| compound | system | method | remark | base-10 logarithm of the equilibrium fractional coverage of the intact adsorbate at 250 °C, without reactions |
|---|---|---|---|---|
| dried amorphous SiO2, with strained, exposed Si and 1.4 free OH per nm² | Mo(CO)6 adsorbed, 1.45 nm² cell, gas at 10 Pa | transition-state theory on rev-vdW-DF2//r2SCAN+rVV10 | not checked against measurements; one patch of a glass that a learned potential made; the slab has a lower form | -9.1 |